Relaxed structures from a DFT study of these cases:
- MoCl5 adsorbed on a full inhibitor layer of (dimethylamino)dimethyl(octyl)silane (bound by SiMe2(nOct)(NMe2) → SiC12H28N* + ½ H2; 2.6 per nm²) on bare Mo(110)
- the reaction MoCl5 → MoCl4* + Cl* at a full inhibitor layer of (dimethylamino)dimethyl(octyl)silane (bound by SiMe2(nOct)(NMe2) → SiC12H28N* + ½ H2; 2.6 per nm²) on bare Mo(110)
- the reaction [C12H28NSi]* + MoCl5 → Cl* + [C12H28NSi]MoCl4* at a full inhibitor layer of (dimethylamino)dimethyl(octyl)silane (bound by SiMe2(nOct)(NMe2) → SiC12H28N* + ½ H2; 2.6 per nm²) on bare Mo(110)
- MoCl5 adsorbed on a full inhibitor layer of (dimethylamino)dimethyl(octyl)silane (bound by SiMe2(nOct)(NMe2) → SiC12H28N* + ½ H2; 2.6 per nm²), less one molecule per cell, on bare Mo(110)

They can include metastable forms and reference structures, such as a clean host or a free molecule. Learned potentials proposed many of the starting structures, and made any amorphous part.

A slab (C36H84Mo88N3Si3), relaxed in r2SCAN+rVV10 with the first 44 atoms held:
214
Lattice="12.9631 0 0 -6.1003 11.8623 0 0 0 30" pbc="T T F"
Mo 6.482 0 6
Mo 9.15 0.539 6
Mo 11.819 1.078 6
Mo 1.525 1.618 6
Mo 4.194 2.157 6
Mo 6.863 2.696 6
Mo 9.532 3.235 6
Mo -0.762 3.774 6
Mo 1.906 4.314 6
Mo 4.575 4.853 6
Mo 7.244 5.392 6
Mo -3.05 5.931 6
Mo -0.381 6.47 6
Mo 2.288 7.01 6
Mo 4.957 7.549 6
Mo 7.625 8.088 6
Mo -2.669 8.627 6
Mo 0 9.166 6
Mo 2.669 9.706 6
Mo 5.338 10.245 6
Mo -4.957 10.784 6
Mo -2.288 11.323 6
Mo 0 0 8.223
Mo 2.669 0.539 8.223
Mo 5.338 1.078 8.223
Mo 8.007 1.618 8.223
Mo 10.676 2.157 8.223
Mo 0.381 2.696 8.223
Mo 3.05 3.235 8.223
Mo 5.719 3.774 8.223
Mo 8.388 4.314 8.223
Mo -1.906 4.853 8.223
Mo 0.763 5.392 8.223
Mo 3.431 5.931 8.223
Mo 6.1 6.47 8.223
Mo 8.769 7.01 8.223
Mo -1.525 7.549 8.223
Mo 1.144 8.088 8.223
Mo 3.813 8.627 8.223
Mo 6.482 9.166 8.223
Mo -3.813 9.706 8.223
Mo -1.144 10.245 8.223
Mo 1.525 10.784 8.223
Mo 4.194 11.323 8.223
Mo 9.518 3.247 10.44
Mo -0.749 3.766 10.45
Mo 4.585 4.831 10.432
Mo 7.599 8.107 10.423
Mo -0.022 9.17 10.44
Mo -4.934 10.766 10.429
Mo 6.481 0.002 10.461
Mo 9.154 0.535 10.47
Mo 11.809 1.059 10.458
Mo 1.521 1.602 10.459
Mo 4.187 2.16 10.457
Mo 6.886 2.698 10.473
Mo 1.904 4.325 10.473
Mo 7.244 5.405 10.473
Mo 9.896 5.925 10.47
Mo -0.386 6.462 10.482
Mo 2.276 6.995 10.46
Mo 4.952 7.53 10.46
Mo -2.664 8.612 10.468
Mo 2.68 9.713 10.474
Mo 5.34 10.259 10.47
Mo -2.285 11.329 10.46
Mo 12.921 0.027 12.609
Mo 2.686 0.538 12.583
Mo 5.351 1.067 12.603
Mo 8.019 1.603 12.601
Mo 10.652 2.116 12.562
Mo 0.408 2.709 12.583
Mo 3.056 3.249 12.597
Mo 5.679 3.787 12.573
Mo -1.941 4.868 12.585
Mo 3.38 5.962 12.62
Mo 6.113 6.481 12.562
Mo 8.816 6.996 12.61
Mo 1.118 8.048 12.586
Mo 3.892 8.656 12.601
Mo 6.521 9.175 12.569
Mo -3.813 9.721 12.573
Mo -1.139 10.235 12.59
Mo 1.531 10.784 12.59
Mo 8.298 4.28 12.739
Mo -1.509 7.585 12.667
Mo 0.745 5.285 12.757
Mo 4.171 11.2 12.82
C -0.692 1.54 14.28
C -2.714 6.405 14.347
C 2.724 7.486 14.255
H 1.86 8.266 14.368
H 11.245 2.033 14.476
H -2.154 5.413 14.526
H 3.578 8.136 14.603
H -0.006 2.334 14.676
H -2.015 7.154 14.808
H 3.112 3.937 15.102
H 2.168 0.604 15.177
N 8.115 4.528 15.155
H 6.161 5.369 15.154
H 6.921 7.561 15.245
H -5.258 10.39 15.248
H 1.641 2.978 15.276
H 6.218 3.598 15.263
N 4.549 11.221 15.342
H 8.199 2.466 15.423
N 1.34 5.076 15.387
H 9.304 0.969 15.513
H 9.775 3.269 15.53
H 5.471 9.314 15.549
C 2.152 3.871 15.635
C 6.704 4.53 15.591
Si 8.924 6.082 15.633
H 2.46 11.243 15.634
Si 12.139 0.329 15.682
H -0.491 4.093 15.737
C 8.722 3.35 15.799
Si 2.273 6.554 15.797
H 4.701 0.754 15.931
H -2.631 10.507 15.912
C 3.337 11.835 15.919
H -0.523 5.835 16.026
C 7.675 7.413 16.022
H 3.751 9.387 15.988
C 4.701 9.922 16.025
C -5.41 11.141 16.032
C 0.081 4.937 16.135
H 8.21 8.361 16.128
C 1.943 0.147 16.159
H 0.331 8.058 16.209
H 4.338 5.319 16.428
H 4.469 7.038 16.625
C -2.92 11.271 16.649
H 2.364 3.739 16.708
H 6.629 4.584 16.688
H 1.757 0.991 16.836
C 3.805 6.186 16.823
C 1.167 7.68 16.806
C 4.338 0.368 16.895
H 8.612 3.38 16.891
H 9.495 0.02 17.014
H 7.185 7.187 16.976
H 7.388 10.603 16.975
H 7.076 1.116 17.124
H -1.93 7.529 17.136
H 1.749 8.55 17.132
H 4.948 10.066 17.088
H -0.16 10.801 17.12
H 11.049 2.036 17.177
H 0.259 4.758 17.207
H -2.45 4.995 17.225
C 11.847 1.297 17.273
C 9.753 5.782 17.304
H 3.958 1.239 17.45
H -0.203 1.839 17.536
H -3.161 10.739 17.58
H 0.768 7.199 17.7
C -0.608 11.63 17.684
C -2.571 7.046 17.886
C 6.561 0.795 18.038
H 9.001 5.4 18.01
H 11.602 0.648 18.119
H -3.347 7.783 18.122
H 5.316 8.129 18.139
C 3.607 6.025 18.338
H 6.073 1.694 18.439
H 3.227 5.02 18.55
H 9.161 1.703 18.599
H -1.003 11.192 18.612
H 5.71 5.691 18.722
H 2.839 6.72 18.701
H 1.987 11.273 18.662
H -0.617 8.577 18.802
H 6.687 9.962 18.829
H -0.983 6.008 18.87
C 7.574 0.294 19.06
C 4.884 6.279 19.146
C -1.728 6.772 19.127
C 5.261 7.755 19.167
H -4.638 11.848 19.198
H 7.396 7.553 19.34
C 8.592 1.351 19.463
H 4.452 8.321 19.648
H -3.974 9.447 19.597
C -1.009 8.009 19.653
C 6.865 9.58 19.842
H 8.095 2.22 19.903
H -2.354 6.327 19.91
C 6.581 8.081 19.853
H 1.388 9.281 19.9
H 0.937 11.81 19.95
H 0.759 6.89 20.139
H 9.306 0.969 20.196
H 4.749 5.926 20.175
H -1.72 8.676 20.155
C -4.44 11.46 20.202
C -4.684 9.957 20.258
H 6.14 10.094 20.486
H -3.409 11.713 20.457
C 0.148 7.683 20.591
H 1.004 0.129 20.895
H 6.576 7.707 20.884
C 1.037 8.887 20.861
H 3.495 10.164 20.931
H 2.812 7.763 21.3
H -4.483 9.582 21.268
H 0.444 9.691 21.314
H -0.23 7.269 21.534
C 2.243 8.591 21.741
C 3.147 9.806 21.905
H 2.612 10.631 22.381
H 4.027 9.581 22.512
H 1.908 8.239 22.722

A slab (C36H84Mo88N3Si3), relaxed in r2SCAN+rVV10 with the first 44 atoms held:
214
Lattice="12.9631 0 0 -6.1003 11.8623 0 0 0 30" pbc="T T F"
Mo 6.482 0 6
Mo 9.15 0.539 6
Mo 11.819 1.078 6
Mo 1.525 1.618 6
Mo 4.194 2.157 6
Mo 6.863 2.696 6
Mo 9.532 3.235 6
Mo -0.762 3.774 6
Mo 1.906 4.314 6
Mo 4.575 4.853 6
Mo 7.244 5.392 6
Mo -3.05 5.931 6
Mo -0.381 6.47 6
Mo 2.288 7.01 6
Mo 4.957 7.549 6
Mo 7.625 8.088 6
Mo -2.669 8.627 6
Mo 0 9.166 6
Mo 2.669 9.706 6
Mo 5.338 10.245 6
Mo -4.957 10.784 6
Mo -2.288 11.323 6
Mo 0 0 8.223
Mo 2.669 0.539 8.223
Mo 5.338 1.078 8.223
Mo 8.007 1.618 8.223
Mo 10.676 2.157 8.223
Mo 0.381 2.696 8.223
Mo 3.05 3.235 8.223
Mo 5.719 3.774 8.223
Mo 8.388 4.314 8.223
Mo -1.906 4.853 8.223
Mo 0.763 5.392 8.223
Mo 3.431 5.931 8.223
Mo 6.1 6.47 8.223
Mo 8.769 7.01 8.223
Mo -1.525 7.549 8.223
Mo 1.144 8.088 8.223
Mo 3.813 8.627 8.223
Mo 6.482 9.166 8.223
Mo -3.813 9.706 8.223
Mo -1.144 10.245 8.223
Mo 1.525 10.784 8.223
Mo 4.194 11.323 8.223
Mo 9.517 3.247 10.441
Mo 4.584 4.831 10.432
Mo 7.599 8.108 10.419
Mo -0.02 9.171 10.443
Mo -4.933 10.767 10.427
Mo 6.484 0.003 10.458
Mo 9.156 0.536 10.47
Mo 11.81 1.059 10.461
Mo 1.521 1.601 10.463
Mo 4.187 2.16 10.456
Mo 6.886 2.699 10.473
Mo -0.749 3.765 10.453
Mo 1.904 4.323 10.476
Mo 7.242 5.404 10.472
Mo 9.896 5.924 10.468
Mo -0.387 6.461 10.484
Mo 2.274 6.994 10.462
Mo 4.951 7.53 10.459
Mo -2.664 8.612 10.463
Mo 2.681 9.713 10.475
Mo 5.342 10.261 10.471
Mo -2.284 11.33 10.459
Mo 12.92 0.031 12.617
Mo 2.682 0.54 12.579
Mo 5.353 1.069 12.599
Mo 8.02 1.604 12.603
Mo 10.649 2.119 12.567
Mo 0.407 2.708 12.592
Mo 3.056 3.247 12.6
Mo 5.679 3.787 12.574
Mo -1.944 4.866 12.585
Mo 3.38 5.957 12.621
Mo 6.112 6.479 12.56
Mo 8.815 6.997 12.595
Mo 1.121 8.048 12.591
Mo 3.898 8.658 12.597
Mo 6.521 9.181 12.563
Mo -3.815 9.723 12.569
Mo -1.137 10.233 12.582
Mo 1.536 10.785 12.589
Mo 8.29 4.276 12.744
Mo -1.508 7.582 12.663
Mo 0.741 5.287 12.762
Mo 4.168 11.207 12.819
C -0.698 1.533 14.295
C -2.728 6.411 14.333
C 2.748 7.483 14.256
H 1.93 8.318 14.342
H 11.236 2.027 14.481
H -2.187 5.414 14.531
H 3.632 8.092 14.6
H -0.017 2.335 14.683
H -2.026 7.155 14.798
H 3.093 3.971 15.149
H 6.803 7.498 15.102
N 8.106 4.54 15.16
H 6.112 5.294 15.169
H 7.543 10.359 15.246
H 2.181 0.511 15.264
H 1.626 3.005 15.297
H 6.256 3.534 15.313
N 1.314 5.102 15.404
N 4.533 11.234 15.387
H 4.719 0.018 15.495
H 8.267 2.495 15.502
H 9.818 3.35 15.525
H -3.057 10.061 15.498
H 9.31 0.996 15.575
C 6.701 4.492 15.617
Si 8.87 6.127 15.589
H 5.424 9.31 15.553
H 2.438 11.282 15.629
Si 12.12 0.348 15.722
C 2.127 3.901 15.668
H -0.516 4.114 15.735
C 8.771 3.408 15.825
Si 2.23 6.597 15.8
C 7.57 7.431 15.879
H 8.066 8.404 15.912
H -0.562 5.857 16.01
H 3.702 9.401 15.973
C 4.66 9.917 16.038
C 3.317 11.848 15.953
C 0.045 4.963 16.136
H 0.247 8.068 16.085
C -5.482 11.095 16.059
C -4.12 11.784 16.178
H -0.884 10.482 16.417
C -3.004 10.758 16.35
C -1.593 11.322 16.419
H 4.216 5.331 16.608
H 2.32 3.769 16.744
H 6.639 4.566 16.715
C 1.078 7.749 16.722
H 4.403 7.049 16.833
H 7.094 7.26 16.85
H 6.682 1.065 16.886
H 8.696 3.484 16.918
C 3.683 6.227 16.941
H 1.982 0.638 17.009
H -2.11 7.743 16.98
H 1.628 8.654 17.005
H 7.277 10.534 16.982
H 9.445 0.003 17.052
H 4.902 10.021 17.109
H 11.062 2.098 17.201
H 0.206 4.794 17.212
H -3.203 10.159 17.249
C 11.844 1.341 17.298
H -2.496 5.189 17.265
C 9.674 5.946 17.291
H 4.254 1.294 17.539
C 4.793 0.342 17.629
H -0.189 1.86 17.552
H 0.675 7.309 17.635
C 6.281 0.615 17.805
C -2.707 7.278 17.778
H 0.702 11.517 17.919
H 8.932 5.583 18.016
H -3.519 7.984 17.983
H 11.587 0.704 18.15
H 6.114 6.307 18.314
H 8.65 1.97 18.44
C 3.269 6.079 18.413
H 2.412 5.398 18.496
H -0.726 8.919 18.484
H -1.69 11.717 18.537
H 7.248 8.549 18.653
H 6.203 2.508 18.826
H -1.055 6.391 18.808
H 2.905 7.044 18.784
C 6.604 1.502 19.001
H 4.607 4.524 19.049
C -1.821 7.151 19.01
H 4.789 8.325 19.001
H -4.523 10.793 19.006
C 8.096 1.582 19.298
C 4.375 5.557 19.333
C 5.666 6.373 19.311
C -1.131 8.457 19.392
H 5.95 10.557 19.356
H 8.497 0.59 19.521
H 1.366 9.672 19.533
C 5.499 7.842 19.686
C 6.813 8.615 19.658
H -1.864 9.17 19.789
H 6.078 1.116 19.882
H -2.407 6.766 19.854
H 6.389 5.911 19.993
C 6.667 10.083 20.038
C -4.975 10.84 19.999
H 0.598 7.386 20.075
H 8.308 2.228 20.152
H 0.996 0.031 20.255
H 7.535 8.134 20.331
H 3.99 5.515 20.359
C 0.003 8.254 20.39
C 0.938 9.449 20.52
H 3.55 10.495 20.598
H 5.051 7.916 20.685
H -4.259 10.41 20.705
H 0.372 10.343 20.812
H 6.225 10.158 21.037
H 2.584 8.278 21.239
H -0.405 7.993 21.374
C 2.068 9.206 21.512
C 3.072 10.348 21.569
H 2.585 11.288 21.843
H 3.86 10.156 22.299
H 1.643 9.034 22.507
